[N12] ScAg2Zn in P4mm, (110) surface, 9.4 Å film (remark: doubtful: it includes the strain energy of another functional's geometry): surface energy σ = 1.07 J/m²
[GGA-PBEsol] ScBiO3 in P21/c, (001) surface, 7.5 Å film: surface energy σ = 0.47 J/m²
[r²SCAN] tetragonal WRhNi₆(100) surface in #139, 9.1 Å thick layer (remark: doubtful: it includes the strain energy of another functional's geometry): surface energy σ = 2.62 J/m²
[r2SCAN+rVV10] cubic Ra₂YMoO₆(110) surface in #225, 6.0 Å thick layer (remark: doubtful: it includes the strain energy of another functional's geometry): surface energy σ = 1.43 J/m²
[DFT-LDA] orthorhombic Cu₂HgSiSe₂Te₂(110) surface in #42, 5.9 Å thick layer (remark: doubtful: it includes the strain energy of another functional's geometry): surface energy σ = 0.52 J/m²
[r2SCAN+rVV10] hexagonal TaRuGe(112̄0) surface in #187, 8.5 Å thick layer (remark: doubtful: it includes the strain energy of another functional's geometry): surface energy σ = 2.70 J/m²
[r2SCAN+rVV10] tetragonal SrRu₂GeAs(100) surface in #107, 6.3 Å thick layer: surface energy σ = 1.85 J/m²
[r²SCAN] La2IrPd in Fm-3m, (110) surface, 7.6 Å film: surface energy σ = 0.92 J/m²
[HSE12s+SOC] Li2MgIn in Fm-3m, (110) surface, 11.7 Å film (remark: doubtful: it includes the strain energy of another functional's geometry): surface energy σ = 0.69 J/m²
[GGA-PBEsol] monoclinic Ti₂Ta₂C₃(001) surface in #12, 10.4 Å thick layer: surface energy σ = 2.48 J/m²
[r²SCAN] orthorhombic Sc₅TiIn₆(001) surface in #71, 19.9 Å thick layer (remark: doubtful): surface energy σ = 1.04 J/m²
[r2SCAN+D3(BJ)] VO in P4/nmm, (100) surface, 9.8 Å film: surface energy σ = 1.09 J/m²